{"formula": "NbMoS4", "sg": "Cm", "case": "2D form, thickness 1 layer", "xc": "PBE", "remark": "doubtful: it includes the strain energy of another functional's geometry", "enthalpy of formation [eV/atom]": -0.98}
{"formula": "SrZn3Cu2", "sg": "P6/mmm", "xc": "PET-OMAD-S (machine-learned potential)", "atomic volume [Å³ per atom]": 16.7}